Simulation summary

Zn2PdO4 in P4122, (211) surface by r²SCAN (remark: may be polar) -> specific surface energy 1.6 J/m²
Mo$_3$Ga$_3$Ge$_2$As in C2, (20-1) surface by r²SCAN+rVV10 -> specific surface energy 1.8 J/m²
Hg$_3$Cd$_7$F$_{20}$ in C2/m, (001) surface by r²SCAN+rVV10 -> specific surface energy 0.6 J/m²
LiCuAl in P-3m1, (11-20) surface by r²SCAN -> specific surface energy 1.1 J/m²